Relaxed structures from a DFT study of interstitial H near the interface of HfO2 on Ge(001)

They can include metastable forms and reference structures, such as a clean host or a free molecule. Learned potentials proposed many of the starting structures, and made any amorphous part.

A periodic cell (Ge88H5Hf37O86, net moment 1 μB), relaxed in r2SCAN:
216
Lattice="11.3521 0 0 0 11.3521 0 -0.0988 -0.4446 27.7928" pbc="T T T"
Ge 11.065 8.834 0.338
Ge 0.36 2.435 0.471
Ge 8.116 5.521 0.547
Ge 5.822 7.96 0.528
Ge 2.639 0.026 0.636
Ge 5.098 3.255 0.719
Ge 3.271 5.003 0.652
Ge 8.129 0.521 0.771
H 6.93 1.459 1.106
Ge 9.823 7.059 1.615
Ge 7.089 9.806 1.679
Ge 1.436 4.084 1.949
Ge 4.176 1.371 1.957
Ge 10.002 1.389 1.986
Ge 4.15 6.907 1.951
Ge 1.248 9.877 1.955
Ge 6.916 4.126 2.101
Ge 11.256 5.624 3.126
Ge 8.476 8.421 3.198
Ge 5.639 11.192 3.2
Ge 2.736 8.433 3.269
Ge 8.521 2.788 3.38
Ge 11.294 11.273 3.443
Ge 2.755 2.687 3.455
Ge 5.599 5.637 3.477
Ge 1.326 6.977 4.647
Ge 7.056 1.273 4.663
Ge 9.901 4.277 4.728
Ge 9.836 9.811 4.728
Ge 4.199 9.855 4.689
Ge 4.186 4.146 4.802
Ge 7.068 7.092 4.752
Ge 1.35 1.323 4.867
Ge 5.662 2.712 6.125
Ge 2.744 5.594 6.129
Ge 11.292 8.396 6.107
Ge 8.442 11.252 6.138
Ge 11.286 2.817 6.186
Ge 8.479 5.666 6.171
Ge 5.621 8.477 6.16
Ge 2.819 11.248 6.195
Ge 9.857 1.343 7.542
Ge 7.061 4.174 7.526
Ge 4.181 7.012 7.523
Ge 1.364 9.803 7.535
Ge 4.259 1.333 7.588
Ge 1.378 4.211 7.602
Ge 9.908 7.041 7.607
Ge 7.057 9.87 7.591
Ge 11.3 -0.101 8.935
Ge 5.611 5.589 8.937
Ge 5.672 -0.071 9.03
Ge 2.83 2.78 8.986
Ge 8.483 2.791 8.981
Ge 11.318 5.619 9.035
Ge 2.767 8.399 8.98
Ge 8.506 8.487 9.025
Ge 1.375 1.32 10.304
Ge 7.053 7.012 10.316
Ge 4.212 9.814 10.338
Ge 7.111 1.369 10.414
Ge 4.224 4.213 10.432
Ge 9.931 4.164 10.419
Ge 1.355 7.043 10.473
Ge 9.946 9.89 10.481
Ge 2.778 -0.101 11.711
Ge 0.02 2.687 11.812
Ge 5.666 2.763 11.82
Ge 8.496 5.662 11.76
Ge 5.621 8.392 11.752
Ge 8.592 0.042 11.894
Ge 2.735 5.583 11.881
Ge 0 8.483 11.988
Ge 7.043 9.932 13.048
Ge 4.138 1.335 13.095
Ge 7.239 4.096 13.147
Ge 4.188 7 13.223
Ge 1.317 4.144 13.284
Ge 9.891 7 13.33
Ge 1.479 9.971 13.344
Ge 10.062 1.365 13.443
Ge 5.864 5.66 14.341
Ge 5.524 -0.127 14.421
Ge 10.818 5.106 14.54
Ge 8.184 8.373 14.511
Ge 2.688 2.578 14.623
Ge 9.103 3.319 14.603
Ge 3.215 8.782 14.616
O 6.784 7.217 14.71
Ge 0.362 0.17 14.98
O 4.442 10.021 15.232
H 6.314 0.611 15.509
O 1.6 1.411 15.575
O 3.919 3.115 15.685
H 11.276 5.346 15.967
O 5.871 5.263 16.061
O 3.09 5.631 16.185
O 2.692 8.434 16.214
O 8.035 8.815 16.215
O 8.708 3.045 16.291
O 11.02 10.799 16.396
O 8.519 5.941 16.689
Hf 6.681 7.138 16.892
O 0.2 7.801 16.923
Hf 4.14 4.376 17.335
O 5.002 7.992 17.298
O 4.364 0.683 17.431
Hf 1.994 6.807 17.371
O 2.227 10.618 17.414
O 8.242 0.544 17.525
O 5.888 3.035 17.452
Hf 7.593 4.21 17.546
Hf 4.191 9.8 17.545
O 6.195 10.366 17.746
O 2.377 3.231 17.843
Hf 2.464 1.193 17.93
O 0.382 5.593 17.919
Hf 0.514 9.574 17.944
Hf 6.289 1.133 18.014
Hf 9.968 6.792 18.116
Hf 8.248 9.901 18.098
O 6.033 5.598 18.407
O 9.953 8.829 18.409
O 7.716 7.745 18.549
O 0.481 1.234 18.65
Hf 9.749 1.551 18.646
O 3.014 5.571 18.735
O 2.03 8.26 18.836
O 10.496 3.517 18.916
O 8.017 2.707 19.009
O 8.529 5.263 19.034
Hf 1.042 4.099 19.124
O 9.742 11.038 19.372
O 4.08 9.864 19.589
O 5.778 0.857 19.906
O 2.863 1.038 19.896
O 4.3 3.625 19.866
O 0.894 10.234 19.875
Hf 6.935 6.479 19.97
O 10.384 6.697 20.05
O 7.551 10.052 20.009
Hf 9.15 3.951 20.513
O 5.971 8.117 20.598
Hf 0.845 0.796 20.75
Hf 3.492 5.36 20.731
Hf 2.432 9.073 20.738
O 10.022 1.837 20.77
O 1.222 2.813 20.776
O 1.405 5.321 20.771
Hf 5.696 10.209 20.8
Hf 4.456 2.013 20.957
Hf 9.18 10.268 21.173
O 3.356 7.287 21.289
O 7.956 5.443 21.376
O 5.437 5.731 21.453
O 10.549 4.525 21.819
Hf 10.87 6.723 21.95
O 9.336 8.44 21.976
O 8.118 3.06 22.139
O 0.823 8.362 22.088
O 4.076 9.495 22.116
O 1.918 10.857 22.082
O 10.764 -0.189 22.202
O 8.136 0.159 22.306
O 5.353 0.294 22.342
Hf 5.095 7.677 22.417
O 3.204 1.741 22.524
O 5.377 3.119 22.529
Hf 1.07 3.97 22.485
O 3.11 4.37 22.474
Hf 6.77 4.524 22.745
Hf 9.547 1.762 22.824
O 6.685 9.24 22.771
O 0.238 2.124 23.244
Hf 3.549 -0.124 23.387
O 0.831 5.832 23.416
O 6.715 6.66 23.434
Hf 0.525 9.869 23.435
O 9.537 6.418 23.513
Hf 8.297 8.121 23.79
Hf 6.727 -0.206 23.922
Hf 3.852 3.176 23.981
O 4.553 7.474 24.359
O 10.237 9.08 24.423
O 2.311 9.865 24.392
O 8.848 0.835 24.546
O 9.476 3.268 24.475
O 1.831 3.685 24.552
O 7.295 4.455 24.729
O 4.92 10.407 24.7
O 6.392 1.642 24.832
O 2.991 1.373 24.94
O 4.778 4.721 24.865
O 0.074 -0.015 25.002
O 7.851 9.78 25.023
Hf 1.026 1.791 25.142
Hf 9.3 5.285 25.143
Hf 1.455 5.704 25.374
Hf 5.979 6.26 25.355
Hf 8.014 2.427 25.62
O 8.051 6.898 25.559
Hf 3.614 8.852 25.608
O 2.164 7.487 25.745
Hf 9.619 10.584 25.689
O 10.999 5.641 26.08
O 11.224 2.512 26.64
O 5.174 7.791 26.679
O 8.432 0.67 26.925
O 2.554 4.859 26.87
O 8.525 4.073 26.968
H 0.447 7.856 26.976
H 5.497 2.438 27.099
O 3.349 9.908 27.295
O 9.959 9.712 27.485
O 1.473 0.792 27.601
O 6.594 6.012 27.649

A periodic cell (Ge88H5Hf37O86, charge -1), relaxed in r2SCAN:
216
Lattice="11.3521 0 0 0 11.3521 0 -0.0988 -0.4446 27.7928" pbc="T T T"
Ge 5.985 7.82 0.418
Ge 11.108 8.837 0.419
Ge 0.425 2.495 0.48
Ge 8.167 5.498 0.47
Ge 2.716 0.074 0.613
Ge 8.854 11.33 0.59
Ge 5.122 3.274 0.723
Ge 3.332 5.048 0.695
Ge 7.399 9.505 1.38
Ge 9.772 7.105 1.604
Ge 4.263 6.958 1.95
Ge 10.088 1.45 2.045
Ge 4.15 1.464 2.022
Ge 1.47 4.145 1.988
Ge 1.327 9.927 1.965
Ge 6.967 4.131 2.067
H 6.283 10.461 2.272
Ge 11.268 5.665 3.107
Ge 8.51 8.418 3.245
Ge 2.809 8.47 3.29
Ge 5.529 0.099 3.423
Ge 8.509 2.784 3.395
Ge 0.011 -0.048 3.489
Ge 2.735 2.748 3.497
Ge 5.655 5.636 3.479
Ge 9.93 4.291 4.722
Ge 1.352 7.007 4.652
Ge 7.06 1.375 4.806
Ge 4.212 4.187 4.83
Ge 7.075 7.104 4.79
Ge 4.184 9.928 4.774
Ge 9.86 9.855 4.753
Ge 1.379 1.356 4.934
Ge 2.767 5.639 6.147
Ge 11.317 8.428 6.126
Ge 8.459 -0.067 6.185
Ge 5.673 2.803 6.22
Ge 11.28 2.834 6.217
Ge 8.491 5.666 6.187
Ge 5.622 8.507 6.186
Ge 2.796 -0.086 6.283
Ge 4.265 1.364 7.63
Ge 9.86 1.377 7.606
Ge 1.395 4.234 7.614
Ge 7.064 4.24 7.614
Ge 4.177 7.055 7.572
Ge 9.919 7.057 7.616
Ge 1.337 9.835 7.614
Ge 7.066 9.886 7.623
Ge 5.668 -0.06 9.048
Ge 11.274 -0.082 8.999
Ge 2.829 2.8 9.012
Ge 8.473 2.82 9.028
Ge -0.027 5.632 9.033
Ge 5.604 5.643 8.992
Ge 2.756 8.428 9.024
Ge 8.511 8.494 9.043
Ge 1.376 1.343 10.348
Ge 7.085 1.381 10.444
Ge 9.945 4.192 10.45
Ge 7.046 7.047 10.37
Ge 4.2 9.85 10.392
Ge 4.215 4.235 10.47
Ge 1.336 7.05 10.498
Ge 9.919 9.905 10.53
Ge 2.774 -0.065 11.758
Ge 0.016 2.705 11.836
Ge 5.654 2.778 11.845
Ge 8.508 5.682 11.769
Ge 5.607 8.416 11.781
Ge 8.54 0.046 11.911
Ge 2.71 5.588 11.896
Ge -0.026 8.476 11.997
Ge 7.023 9.933 13.104
Ge 4.132 1.375 13.179
Ge 7.264 4.098 13.155
Ge 4.174 6.99 13.238
Ge 1.303 4.163 13.334
Ge 1.462 9.943 13.348
Ge 10.026 1.36 13.428
Ge 9.875 7.006 13.372
Ge 5.865 5.641 14.308
Ge 5.476 -0.161 14.457
Ge 8.164 8.362 14.547
Ge 9.104 3.294 14.624
Ge 10.787 5.104 14.565
Ge 3.166 8.743 14.623
Ge 2.599 2.553 14.686
O 6.74 7.218 14.716
Ge 0.243 0.093 14.911
O 4.369 9.997 15.252
O 1.458 1.351 15.537
H 6.285 0.509 15.584
O 5.809 5.189 16.023
H 11.232 5.354 15.992
O 3.538 2.833 16.117
O 2.568 8.444 16.221
O 8.711 2.987 16.333
O 2.974 5.613 16.338
O 7.979 8.793 16.263
O 10.86 10.797 16.343
O 8.437 5.905 16.67
Hf 6.555 7.094 16.865
O -0.009 7.902 17.015
O 4.925 8.03 17.212
O 4.301 0.518 17.334
Hf 1.815 6.887 17.415
O 8.067 0.475 17.481
O 5.769 2.999 17.49
Hf 7.477 4.155 17.476
Hf 3.97 4.389 17.529
O 2.056 10.636 17.515
Hf 3.988 9.781 17.557
Hf 2.403 1.298 17.706
Hf 6.187 1.073 17.944
O 0.24 5.638 17.923
Hf 0.231 9.703 18.032
O 2.176 3.321 18.088
Hf 9.805 6.706 18.194
Hf 8.155 9.803 18.152
O 6.091 10.251 18.178
O 5.825 5.594 18.369
Hf 9.716 1.535 18.494
O 7.595 7.682 18.526
O 0.479 1.192 18.566
O 9.844 8.607 18.841
O 9.842 10.884 18.848
O 2.797 5.666 18.872
O 1.876 8.322 18.872
O 8.017 2.687 18.978
O 10.44 3.461 18.953
O 8.309 5.229 18.97
Hf 0.884 4.252 19.28
O 3.943 9.883 19.571
O 2.865 1.107 19.735
O 5.742 0.944 19.846
O 4.234 3.738 19.83
Hf 6.772 6.411 19.938
O 0.59 10.201 20.044
O 7.737 10.163 20.126
O 10.218 6.129 20.169
Hf 9.053 3.997 20.466
O 5.955 8.139 20.502
O 10.071 1.374 20.596
Hf 5.736 10.216 20.573
Hf 0.983 0.842 20.658
Hf 2.419 9.081 20.736
O 1.246 2.863 20.81
Hf 3.4 5.416 20.824
Hf 4.417 2.066 20.862
O 1.244 5.437 20.991
Hf 9.573 10.369 20.955
O 7.836 5.4 21.339
O 3.346 7.338 21.313
O 5.358 5.754 21.467
O 10.46 3.932 21.899
Hf 10.984 6.727 21.925
O 9.538 8.55 21.888
O 4.186 9.526 22.027
O 2.032 10.821 21.974
O 8.069 2.988 22.055
O 0.903 8.302 22.102
O 5.451 0.291 22.215
O 10.925 -0.151 22.335
O 8.387 0.115 22.35
Hf 5.165 7.736 22.4
O 3.224 1.713 22.453
O 5.353 3.099 22.453
O 3.048 4.349 22.49
Hf 1.02 3.887 22.613
Hf 9.686 1.826 22.722
O 6.76 9.191 22.72
Hf 6.763 4.461 22.773
Hf 3.672 -0.153 23.288
O 0.376 2.042 23.364
O 9.558 6.419 23.356
O 6.786 6.679 23.356
Hf 0.638 9.859 23.424
O 0.679 5.723 23.511
Hf 8.392 8.178 23.639
Hf 6.828 -0.214 23.73
Hf 3.867 3.165 23.932
O 4.592 7.464 24.31
O 2.473 9.821 24.279
O 9.589 3.392 24.407
O 10.372 9.036 24.403
O 9.341 0.969 24.584
O 1.898 3.678 24.644
O 5.029 10.407 24.618
O 6.761 1.598 24.729
O 7.416 4.512 24.721
O 4.931 4.697 24.66
O 3.13 1.372 24.897
O 8.012 9.865 24.878
O 0.347 -0.152 25.081
Hf 9.393 5.359 25.061
Hf 1.156 1.713 25.223
Hf 6.091 6.266 25.265
Hf 1.48 5.715 25.44
O 8.136 6.976 25.46
Hf 9.775 10.618 25.542
Hf 8.304 2.411 25.621
Hf 3.705 8.857 25.576
O 2.212 7.508 25.711
O 11.029 5.715 26.149
O 11.206 2.456 26.632
O 5.26 7.768 26.62
O 8.555 0.574 26.943
O 8.69 4.059 26.947
O 2.634 4.918 26.901
H 0.39 7.978 26.946
H 5.476 2.401 27.106
O 3.386 9.975 27.226
O 6.595 5.821 27.46
O 10.082 9.876 27.511
O 1.577 0.884 27.576

A periodic cell (Ge88H5Hf37O86, charge +1), relaxed in r2SCAN:
216
Lattice="11.3521 0 0 0 11.3521 0 -0.0988 -0.4446 27.7928" pbc="T T T"
Ge 11.061 8.842 0.376
Ge 0.404 2.484 0.461
Ge 8.198 5.525 0.503
Ge 5.872 7.914 0.463
Ge 2.675 0.043 0.564
Ge 8.73 0.042 0.632
Ge 5.173 3.248 0.641
Ge 3.342 5.013 0.652
Ge 9.848 7.059 1.641
Ge 7.114 9.743 1.622
Ge 4.187 1.409 1.889
Ge 1.299 9.906 1.927
Ge 10.116 1.419 2.03
Ge 1.504 4.101 1.953
Ge 6.969 4.127 2.042
Ge 4.232 6.896 1.953
Ge 5.457 10.995 2.971
Ge 11.33 5.646 3.133
Ge 2.762 8.405 3.234
Ge 8.503 8.432 3.232
Ge 8.599 2.838 3.324
Ge 2.813 2.691 3.464
Ge 5.675 5.618 3.47
Ge 0.029 11.28 3.481
H 6.576 0.495 3.87
Ge 9.98 4.29 4.73
Ge 1.372 6.985 4.674
Ge 4.196 9.796 4.712
Ge 9.895 9.822 4.742
Ge 4.24 4.162 4.804
Ge 7.12 7.069 4.77
Ge 1.427 1.328 4.898
Ge 7.347 1.524 4.949
Ge 2.802 5.602 6.143
Ge -0.016 8.402 6.13
Ge -0.005 2.814 6.199
Ge 5.67 2.775 6.218
Ge 8.536 5.656 6.181
Ge 5.673 8.454 6.166
Ge 2.869 11.245 6.219
Ge 8.564 11.23 6.243
Ge 4.299 1.315 7.634
Ge 9.947 1.365 7.627
Ge 1.431 4.214 7.617
Ge 7.12 4.205 7.594
Ge 4.221 7.022 7.564
Ge 9.951 7.035 7.628
Ge 1.408 9.804 7.572
Ge 7.081 9.863 7.62
Ge 0.012 -0.106 8.992
Ge 2.864 2.774 9.005
Ge 8.523 2.793 9.027
Ge 0.009 5.61 9.036
Ge 5.646 5.602 8.979
Ge 2.8 8.401 9.014
Ge 8.535 8.473 9.033
Ge 5.702 -0.089 9.059
Ge 1.429 1.324 10.363
Ge 7.125 1.36 10.44
Ge 7.08 7.022 10.362
Ge 4.231 9.823 10.396
Ge 4.251 4.207 10.463
Ge 9.981 4.176 10.451
Ge 1.373 7.032 10.494
Ge 9.959 9.882 10.504
Ge 2.817 -0.087 11.771
Ge 0.045 2.684 11.832
Ge 5.693 2.758 11.841
Ge 8.544 5.668 11.766
Ge 5.633 8.383 11.78
Ge 8.586 0.025 11.899
Ge 2.746 5.569 11.89
Ge 0.006 8.46 11.989
Ge 7.299 4.086 13.145
Ge 7.056 9.909 13.084
Ge 4.171 1.363 13.183
Ge 4.197 6.969 13.248
Ge 1.329 4.145 13.323
Ge 1.489 9.924 13.346
Ge 10.057 1.344 13.427
Ge 9.904 6.994 13.373
Ge 5.9 5.627 14.3
Ge 5.51 -0.181 14.451
Ge 8.19 8.351 14.548
Ge 9.132 3.283 14.621
Ge 10.82 5.091 14.567
Ge 3.184 8.726 14.636
Ge 2.626 2.544 14.684
O 6.762 7.213 14.693
Ge 0.273 0.079 14.908
O 4.375 9.999 15.232
O 1.483 1.341 15.523
H 6.321 0.471 15.583
O 5.838 5.181 16.01
H 11.267 5.337 15.996
O 3.545 2.854 16.112
O 2.563 8.456 16.227
O 8.716 2.989 16.323
O 7.985 8.798 16.252
O 10.871 10.794 16.328
O 2.981 5.635 16.352
O 8.446 5.916 16.658
Hf 6.554 7.099 16.852
O -0.023 7.91 17.016
O 4.938 8.062 17.17
O 4.3 0.532 17.331
Hf 1.801 6.897 17.426
O 8.051 0.483 17.473
O 5.76 3.016 17.499
Hf 7.472 4.163 17.459
Hf 3.958 4.398 17.543
O 2.053 10.64 17.533
Hf 3.994 9.801 17.563
Hf 2.397 1.301 17.721
O 0.226 5.64 17.913
Hf 6.183 1.094 17.959
Hf 0.22 9.707 18.038
O 2.168 3.326 18.089
Hf 8.141 9.81 18.148
Hf 9.795 6.715 18.189
O 6.078 10.266 18.195
O 5.801 5.614 18.353
Hf 9.705 1.543 18.485
O 7.579 7.691 18.517
O 0.471 1.197 18.569
O 9.831 10.89 18.823
O 2.77 5.67 18.887
O 1.837 8.324 18.892
O 9.83 8.613 18.854
O 8.006 2.69 18.967
O 10.429 3.465 18.955
O 8.287 5.236 18.959
Hf 0.873 4.263 19.281
O 3.927 9.878 19.575
O 2.855 1.112 19.748
O 4.218 3.75 19.849
O 5.73 0.959 19.858
Hf 6.749 6.421 19.925
O 0.551 10.211 20.062
O 7.729 10.171 20.124
O 10.202 6.124 20.166
Hf 9.036 4.006 20.454
O 5.938 8.149 20.502
O 10.056 1.362 20.593
Hf 5.725 10.228 20.571
Hf 0.966 0.855 20.66
Hf 2.394 9.092 20.749
O 1.238 2.875 20.813
Hf 3.377 5.424 20.841
Hf 4.403 2.077 20.88
Hf 9.57 10.376 20.935
O 1.219 5.444 21.007
O 7.82 5.416 21.326
O 3.324 7.349 21.321
O 5.342 5.769 21.466
O 10.433 3.914 21.898
Hf 10.958 6.744 21.918
O 9.525 8.565 21.894
O 8.041 2.996 22.049
O 4.155 9.538 22.038
O 1.998 10.835 21.986
O 0.882 8.314 22.131
O 5.416 0.311 22.215
O 8.353 0.126 22.344
O 10.882 -0.145 22.357
Hf 5.145 7.75 22.39
O 3.202 1.741 22.471
O 5.322 3.135 22.476
O 3.022 4.391 22.532
Hf 0.993 3.892 22.613
Hf 9.655 1.821 22.714
O 6.733 9.209 22.713
Hf 6.755 4.478 22.756
Hf 3.637 -0.133 23.287
O 9.517 6.435 23.338
O 0.347 2.037 23.359
O 6.758 6.684 23.367
Hf 0.586 9.871 23.443
O 0.611 5.72 23.526
Hf 8.368 8.2 23.63
Hf 6.8 -0.188 23.718
Hf 3.846 3.192 23.958
O 4.583 7.473 24.319
O 2.419 9.868 24.307
O 9.568 3.403 24.412
O 10.313 9.055 24.431
O 9.252 0.978 24.597
O 4.989 10.413 24.615
O 6.684 1.629 24.722
O 1.854 3.689 24.656
O 7.395 4.514 24.722
O 4.896 4.707 24.759
O 3.091 1.391 24.915
O 7.953 9.877 24.885
Hf 9.386 5.381 25.04
O 0.269 -0.139 25.123
Hf 1.119 1.723 25.207
Hf 6.077 6.289 25.269
Hf 1.44 5.728 25.428
O 8.12 6.981 25.462
Hf 3.675 8.868 25.536
Hf 8.227 2.469 25.588
Hf 9.694 10.635 25.567
O 2.17 7.523 25.687
O 10.998 5.742 26.17
O 11.19 2.487 26.639
O 5.226 7.784 26.634
O 2.613 4.943 26.899
H 0.294 8.065 26.852
O 8.483 0.602 26.975
H 5.558 2.4 27.028
O 8.641 4.098 26.951
O 3.402 9.926 27.248
O 1.54 0.864 27.566
O 6.684 6.01 27.597
O 9.843 9.787 27.578

A periodic cell (Ge88H5Hf37O86, charge -1), relaxed in r2SCAN:
216
Lattice="11.3521 0 0 0 11.3521 0 -0.0988 -0.4446 27.7928" pbc="T T T"
Ge 3.509 4.84 0.411
Ge 11.048 8.849 0.431
Ge 0.434 2.546 0.507
Ge 8.176 5.54 0.508
Ge 5.803 7.911 0.529
Ge 2.675 0.067 0.595
Ge 8.694 0.064 0.672
Ge 5.897 2.483 0.789
H 6.985 1.342 0.931
Ge 9.835 7.047 1.669
Ge 7.065 9.785 1.694
Ge 1.602 4.233 1.898
Ge 4.082 6.798 1.896
Ge 4.19 1.321 2.015
Ge 10.106 1.456 2.034
Ge 1.303 9.922 1.958
Ge 7.033 4.143 2.111
Ge 11.315 5.61 3.137
Ge 2.801 8.43 3.244
Ge 8.479 8.421 3.229
Ge 5.662 11.164 3.252
Ge 2.791 2.741 3.425
Ge 8.58 2.794 3.415
Ge 5.601 5.611 3.424
Ge 0.006 11.294 3.481
Ge 1.369 6.995 4.646
Ge 7.102 1.264 4.679
Ge 7.087 7.032 4.745
Ge 4.234 9.811 4.726
Ge 9.882 9.806 4.74
Ge 4.246 4.13 4.812
Ge 9.979 4.26 4.76
Ge 1.444 1.332 4.877
Ge 5.704 2.693 6.143
Ge 2.79 5.59 6.117
Ge -0.02 8.387 6.12
Ge 0.004 2.796 6.204
Ge 8.513 5.633 6.172
Ge 5.656 8.421 6.169
Ge 2.872 11.235 6.213
Ge 8.486 11.241 6.15
Ge 4.295 1.319 7.612
Ge 9.901 1.333 7.565
Ge 1.434 4.205 7.611
Ge 7.095 4.158 7.55
Ge 4.205 6.993 7.557
Ge 9.934 7.023 7.61
Ge 1.396 9.799 7.556
Ge 7.085 9.846 7.59
Ge -0.021 -0.117 8.955
Ge 5.695 -0.103 9.028
Ge 2.866 2.767 8.998
Ge 8.513 2.773 8.994
Ge -0.001 5.599 9.02
Ge 5.633 5.563 8.951
Ge 2.79 8.391 8.998
Ge 8.529 8.466 9.019
Ge 1.407 1.31 10.33
Ge 7.066 7.002 10.328
Ge 7.117 1.345 10.417
Ge 9.968 4.157 10.427
Ge 4.224 9.815 10.376
Ge 4.245 4.195 10.46
Ge 1.364 7.023 10.479
Ge 9.954 9.872 10.49
Ge 2.802 -0.095 11.748
Ge 8.532 5.657 11.74
Ge 0.036 2.67 11.815
Ge 5.688 2.743 11.828
Ge 5.627 8.368 11.757
Ge 8.581 0.017 11.882
Ge 2.741 5.562 11.879
Ge 0.001 8.455 11.977
Ge 7.288 4.08 13.129
Ge 7.051 9.898 13.064
Ge 4.16 1.352 13.168
Ge 4.192 6.966 13.237
Ge 1.326 4.131 13.306
Ge 9.894 6.986 13.35
Ge 1.482 9.922 13.342
Ge 10.048 1.336 13.42
Ge 5.897 5.625 14.293
Ge 5.511 -0.187 14.433
Ge 10.815 5.083 14.541
Ge 8.188 8.351 14.537
Ge 9.121 3.282 14.601
Ge 3.186 8.728 14.626
Ge 2.624 2.536 14.679
O 6.76 7.211 14.694
Ge 0.268 0.079 14.91
O 4.386 9.993 15.235
O 1.481 1.339 15.531
H 6.32 0.474 15.565
O 5.847 5.181 16.009
H 11.262 5.338 15.967
O 3.542 2.851 16.112
O 2.582 8.456 16.227
O 7.98 8.804 16.245
O 8.699 2.999 16.305
O 2.996 5.632 16.349
O 10.878 10.793 16.342
O 8.455 5.924 16.656
Hf 6.563 7.103 16.846
O 0.006 7.904 17.003
O 4.944 8.055 17.189
O 4.312 0.536 17.333
Hf 1.82 6.899 17.423
O 8.072 0.485 17.485
O 5.763 3.016 17.5
Hf 7.475 4.166 17.455
Hf 3.971 4.399 17.54
O 2.067 10.643 17.53
Hf 4.006 9.803 17.555
Hf 2.413 1.304 17.726
O 0.245 5.636 17.909
Hf 6.196 1.095 17.962
Hf 0.235 9.703 18.039
O 2.19 3.328 18.1
Hf 9.813 6.702 18.175
Hf 8.155 9.809 18.151
O 6.089 10.272 18.183
O 5.812 5.612 18.351
Hf 9.72 1.538 18.507
O 7.58 7.7 18.515
O 0.482 1.205 18.571
O 9.84 8.605 18.806
O 2.794 5.672 18.884
O 1.852 8.322 18.891
O 9.842 10.885 18.856
O 8.014 2.696 18.962
O 10.438 3.469 18.956
O 8.297 5.243 18.95
Hf 0.885 4.263 19.283
O 3.937 9.885 19.569
O 2.873 1.127 19.756
O 5.735 0.967 19.858
O 4.236 3.755 19.875
Hf 6.755 6.436 19.921
O 0.591 10.219 20.049
O 7.727 10.176 20.125
O 10.215 6.13 20.159
Hf 9.045 4.02 20.451
O 5.941 8.161 20.502
O 10.06 1.372 20.601
Hf 5.724 10.24 20.577
Hf 0.981 0.857 20.669
O 1.234 2.877 20.819
Hf 3.383 5.433 20.845
Hf 2.404 9.106 20.751
Hf 4.422 2.088 20.914
O 1.229 5.446 20.99
Hf 9.551 10.411 20.971
O 7.843 5.45 21.316
O 3.332 7.359 21.327
O 5.352 5.778 21.459
O 10.432 3.915 21.904
Hf 10.952 6.76 21.923
O 9.525 8.582 21.892
O 8.036 3.017 22.02
O 4.169 9.559 22.035
O 2.017 10.849 21.981
O 0.886 8.328 22.121
O 5.422 0.339 22.217
O 8.358 0.153 22.348
O 10.908 -0.131 22.358
Hf 5.149 7.763 22.397
O 3.192 1.765 22.476
O 5.32 3.167 22.534
O 3.024 4.417 22.543
Hf 0.998 3.903 22.621
Hf 9.656 1.854 22.74
Hf 6.773 4.507 22.744
O 6.739 9.225 22.71
Hf 3.642 -0.101 23.298
O 9.504 6.438 23.339
O 0.339 2.065 23.393
O 6.74 6.704 23.364
O 0.609 5.735 23.482
Hf 0.602 9.877 23.454
Hf 8.363 8.203 23.641
Hf 6.8 -0.193 23.736
Hf 3.825 3.238 24.003
O 4.583 7.501 24.322
O 2.442 9.898 24.291
O 9.501 3.403 24.405
O 10.338 9.046 24.424
O 9.332 0.964 24.598
O 5.004 10.445 24.617
O 6.755 1.606 24.746
O 1.838 3.717 24.672
O 7.319 4.573 24.702
O 3.099 1.423 24.923
O 4.792 4.739 24.899
O 7.981 9.892 24.879
O 0.305 -0.147 25.14
Hf 9.312 5.386 25.053
Hf 1.116 1.733 25.249
Hf 6.042 6.308 25.302
Hf 1.391 5.781 25.427
O 8.093 7.019 25.454
O 2.131 7.585 25.622
Hf 3.661 8.88 25.56
Hf 9.736 10.614 25.601
Hf 8.291 2.387 25.657
O 10.928 5.787 26.121
O 11.177 2.483 26.657
O 5.183 7.791 26.669
O 8.585 0.584 26.944
O 8.602 4.117 26.927
H 0.279 8.054 26.911
O 2.392 5.093 26.975
H 5.738 2.27 27.067
O 3.361 9.977 27.219
O 1.566 0.911 27.586
O 6.683 6.051 27.599
O 9.84 9.781 27.598
